Task: estimate the PBEsol result for the band of the rock of CH3 bonded to N (the 2nd highest in wavenumber of 4 such; 2 modes per cell) at the reacting site before the step O-H* + O-SiMe2(NMe2)* → (O)2SiMe2* + HNMe2 (earlier: SiMe2(NMe2)2 binds at O-H and loses NMe2 as HNMe2) on amorphous SiO2 with a surface OH density of 4.1 nm⁻² (simulation cell of 1.5 nm²) (remark: not checked against measurements; one small patch, and a learned potential made the glass; rough, from few k-points).
Answer: integrated IR absorption intensity per cell, summed over both in-plane polarisations 110 km/mol

Q: What does PBEsol give for the band of the rock of SiH2 bonded to C and Si (mixed with the motion of the slab's own bonds; one mode per cell) at the reacting site after the step SiH3CH3(g) → SiH2CH3* + H* (at an adatom and the nearest rest atom (bare Si and bare Si)) on clean Si(111)-2×2 with adatoms (simulation cell of 1.5 nm²) (remark: not checked against measurements; the product may have lower forms)?
A: The out-of-plane IR intensity per cell is 0.0 km/mol.